With DFT-r2SCAN, we obtain for GaO2Rb (space group I-42d) a density of 4.79 g/cc, a ΔE vs. competing phases of -82 meV atom⁻¹ and an E_coh per atom of 4.33 eV per atom. With r2SCAN+rVV10, we obtain for AgCrO4Rb (space group P-3m1) a density of 4.88 g/cc, a ΔE vs. competing phases of 75 meV atom⁻¹ and an E_coh per atom of 4.35 eV per atom. Calculations on AsPdTe (space group P2_13) with DFT-r2SCAN yield a density of 7.94 g/cc, a ΔE vs. competing phases of 33 meV atom⁻¹, an E_coh per atom of 3.39 eV per atom and a total density of states (TDOS) at EF of 0.50 per eV per atom. Calculations on CsF2PS2 (space group Amm2) with r2SCAN+rVV10 yield a density of 2.87 g/cc, a ΔE vs. competing phases of 16 meV atom⁻¹ and an E_coh per atom of 3.87 eV per atom. With r2SCAN+rVV10, we obtain for Ba2S6TiZr (space group P2_1) (NSP calculation) a density of 4.24 g/cc and an E_coh per atom of 5.43 eV per atom. With DFT-r2SCAN, we obtain for BrCs2F2I (space group I4mm) a density of 4.29 g/cc, a ΔE vs. competing phases of 47 meV atom⁻¹ and an E_coh per atom of 2.92 eV per atom. With DFT-r2SCAN, we obtain for MoH (space group Fm-3m) a density of 9.20 g/cc, a ΔE vs. competing phases of 61 meV atom⁻¹ and a total density of states (TDOS) at EF of 0.47 per eV per atom. With r2SCAN+rVV10, we obtain for potassium pentafluoroaluminate (space group P4/mmm) a density of 2.66 g/cc and an E_coh per atom of 4.81 eV per atom. Experiment gives K2AlF5 (K2AlF5-3, orthorhombic Pbcn) a density of 2.97 g/cm³ (single crystal, 293 K, X-ray density, single-crystal X-ray diffraction). With DFT-r2SCAN, we obtain for rubidium molybdenyl iodate (space group Pna2_1) a density of 4.56 g/cc, a ΔE vs. competing phases of -10 meV atom⁻¹ and an E_coh per atom of 4.24 eV per atom. With r2SCAN+rVV10, we obtain for InLi4NaO4 (space group C2/m) a density of 4.00 g/cc, a ΔE vs. competing phases of 31 meV atom⁻¹ and an E_coh per atom of 4.11 eV per atom. Calculations on SiV2 (space group I4/mmm) with DFT-PBE yield a density of 5.50 g/cc, a ΔE vs. competing phases of 114 meV atom⁻¹, an E_coh per atom of 5.54 eV per atom and a total density of states (TDOS) at EF of 0.58 per eV per atom. As measured, SiV2 (phase not stated) has a density of 5.48 g/cm³ (288 to 298 K). Calculations on AlReO4 (space group C2/m) with DFT-r2SCAN yield a density of 7.90 g/cc, a ΔE vs. competing phases of 2 meV atom⁻¹ and an E_coh per atom of 6.13 eV per atom. Calculations on BaRh3Be2 (space group P6/mmm) with DFT-PBE yield a density of 8.24 g/cc, a ΔE vs. competing phases of 81 meV atom⁻¹, an E_coh per atom of 4.78 eV per atom and a total density of states (TDOS) at EF of 0.44 per eV per atom. Calculations on Cs3VSe4 (space group I-43m) with r2SCAN+rVV10 yield a density of 4.15 g/cc, a ΔE vs. competing phases of 78 meV atom⁻¹ and an E_coh per atom of 3.51 eV per atom. Calculations on CuO3Ta (space group R-3c) with DFT-r2SCAN yield a density of 8.83 g/cc, a ΔE vs. competing phases of 82 meV atom⁻¹ and an E_coh per atom of 6.31 eV per atom. Calculations on Hf2OsRe2W (space group P4/mmm) with DFT-r2SCAN yield a density of 18.45 g/cc, an E_coh per atom of 7.76 eV per atom and a total density of states (TDOS) at EF of 0.226 per eV per atom. Calculations on lanthanum oxyiodide (space group P4/nmm) with optB86b-vdW yield a density of 5.99 g/cc and a ΔE vs. competing phases of -221 meV atom⁻¹. Calculations on Ga2InS3Si3 (space group C2/m) with DFT-r2SCAN yield a density of 3.50 g/cc, a ΔE vs. competing phases of 26 meV atom⁻¹ and an E_coh per atom of 3.92 eV per atom. Calculations on AlInS2 (space group I4/mcm) with r2SCAN+rVV10 yield a density of 3.76 g/cc, a ΔE vs. competing phases of 80 meV atom⁻¹ and an E_coh per atom of 4.07 eV per atom. Calculations on LiBaSnGe (space group Cmcm) with DFT-r2SCAN yield a density of 5.26 g/cc, a ΔE vs. competing phases of 42 meV atom⁻¹, an E_coh per atom of 3.28 eV per atom and a total density of states (TDOS) at EF of 0.39 per eV per atom. With DFT-r2SCAN, we obtain for potassium peroxydicarbonate (space group C2) a density of 2.11 g/cc and an E_coh per atom of 4.93 eV per atom. With rev-vdW-DF2, we obtain for HfOsSi (space group P-62m) a density of 14.04 g/cc, a ΔE vs. competing phases of 13 meV atom⁻¹ and a total density of states (TDOS) at EF of 0.44 per eV per atom. With DFT-r2SCAN, we obtain for CdSbSe2I (space group R3m) a density of 5.74 g/cc, a ΔE vs. competing phases of 45 meV atom⁻¹ and an E_coh per atom of 2.46 eV per atom. With r2SCAN+rVV10, we obtain for Cu2Nb8O21 (space group C2/m) a density of 5.91 g/cc, a ΔE vs. competing phases of 1 meV atom⁻¹ and an E_coh per atom of 6.64 eV per atom.